At the r²SCAN+rVV10 level, Pb0.1Te0.9O1.9 glass (remark: a learned potential made the glass; this method failed its lab check; its conductivities tend to be low) shows a κ at 300 K in the Allen-Feldman model of 0.485 W m-1 K-1 and a thermal diffusivity at 300 K of 0.240 mm²/s.